With a mean-field microkinetic model on RPBE//rev-vdW-DF2 (worse than guessing on published processes), we obtain for thermal ALD of CuAl on Al/Cu-terminated η2-CuAl(001) (axes b < c < a) from Cu(P(CH3)3)(acac), then Al(CH3)2Cl, then H2 (doses: 10 Pa for 2 s then 100 Pa for 10 s then 100 Pa for 10 s, with 5 s purges, acac: acetylacetonate) (remark: this model missed its lab check; growth from the precursor alone may be false; the model has no sink for the precursor's carbon, so any that stays limits growth; saturation is unsure, as dense layers rebuild the surface; no growth of CuAl, with solid Al2O3 favoured; that may be false, as this functional puts deposition too far uphill) a net GPC (Al, 200 °C) of 0.0082 atoms/nm² and a net GPC (Cu, 200 °C) of 0.00 atoms/nm².
Calculations on thermally activated (plasma-free) ALD of Ni2Al3 on Ni2Al3(10-11) with Al termination, half-cycles in the order Ni(CO)4, AlH(CH3)2 (doses: 10 Pa for 2 s then 100 Pa for 10 s, with 5 s purges) with a mean-field microkinetic model on r2SCAN+rVV10//rev-vdW-DF2 (worse than guessing on published processes) (remark: this model missed its lab check; growth from the precursor alone may be false; the model has no sink for the precursor's carbon, so any that stays limits growth; the cycles deposit an excess of the co-reactant's metal, with solid Al2O3 favoured; the co-reactant alone keeps depositing its own metal; not yet steady) yield a net GPC (Al, 200 °C) of 3100 atoms/nm² and a net GPC (Ni, 200 °C) of 0.065 atoms/nm².
Calculations on thermal ALD of RuAl on Al/Ru-terminated RuAl(110) from Ru(acac)3, then AlH3(N(CH3)3) (doses: 10 Pa for 2 s then 100 Pa for 10 s, with 5 s purges, acac: acetylacetonate) with a mean-field microkinetic model on rev-vdW-DF2 (worse than guessing on published processes) (remark: this model missed its lab check; the precursor already loosens a ligand as it lands; the model has no sink for the precursor's carbon, so any that stays limits growth; by-products leave only because the model's crowding weakens their binding; the cycles deposit an excess of the co-reactant's metal, with solid C favoured; the co-reactant alone keeps depositing its own metal) yield a net GPC (Al, 400 °C) of 1.1e+07 atoms/nm² and a net GPC (Ru, 400 °C) of 0.036 atoms/nm².
With a mean-field microkinetic model on rev-vdW-DF2 (worse than guessing on published processes), we obtain for thermally driven atomic layer deposition of TiAl on (110)-oriented, aluminum-terminated gamma TiAl via successive TiBr4, Al(CH3)3 and H2 exposures (doses: 10 Pa for 2 s then 100 Pa for 10 s then 100 Pa for 10 s, with 5 s purges) (remark: this model missed its lab check; saturation is unsure, as dense layers rebuild the surface; no growth of TiAl, with solid TiC favoured; that may be false, as this functional puts deposition too far uphill) a net GPC (Al, 300 °C) of 0.025 atoms/nm² and a net GPC (Ti, 300 °C) of 0.00 atoms/nm².